First-principles data

1. FeSi2 (Cmce): r2SCAN calculated band gap 0.95 eV [lab value: band gap = 0.88 eV (thermal gap extrapolated to 0 K, intrinsic resistivity)]
2. Nb6Mo5Pt (Immm): r2SCAN smallest unscreened plasma frequency for any polarisation direction 4.17 eV, ħω_p (largest principal component) 5.03 eV, plasma frequency for light polarized along a 4.17 eV, plasma frequency ωp along b 5.03 eV, ħω_p,c 4.41 eV, root-mean-square Fermi speed ⟨v_F²⟩^(1/2) 5.32 10⁵ m/s
3. monoclinic Ta2Te3 (C2/m, no. 12): r2SCAN+rVV10 bulk modulus 43 GPa
4. Au3In (Pmmn): G₀W₀@r2SCAN G0W0 quasiparticle lifetime of electrons 2 eV above the Fermi level 20.0 fs, electron IMFP at 2 eV (G0W0) 20.8 nm, electron IMFP at 5 eV (G0W0) 4.6 nm, τh at 2 eV (G₀W₀) 15.3 fs, hole IMFP at 2 eV (G0W0) 12.7 nm
5. Sr2MgWO6 (I4/m), (112) surface: r2SCAN (remark: perhaps lowered by a distortion) surface energy γ 1.22 J/m²
6. rhombohedral Sn3Sb4 (R-3m, no. 166): r2SCAN+rVV10 mean atomic volume 29.1 Å³ per atom
7. tetragonal Hf4ScN4 (I4/m, no. 87), (100) facet: r2SCAN surface energy γ 2.05 J/m²
8. orthorhombic AlY6Si2 (Immm, no. 71): r2SCAN, for the best-conducting or the mean polarisation (remark: above a zero of ε1 at 0.85 eV that is too damped to count) lowest plasmon energy (best-conducting or mean polarization) 13.45 eV
9. hexagonal Ba3BO3P (P63/mmc, no. 194), (11-24) facet: r2SCAN+rVV10 surface energy γ 0.82 J/m²
10. orthorhombic Ni2W (Immm, no. 71): r2SCAN mean atomic volume 12.1 Å³ per atom
11. orthorhombic ZnGeN2 (Pna21, no. 33): an optimally tuned hybrid (PBE-based) optimally tuned αSR 22.3 %, Wannier function spread (tuning orbital) 1.45 Å²
12. Li4Ni3Mn5O16 (P2/m): r2SCAN+U ΔHf -1.83 eV per atom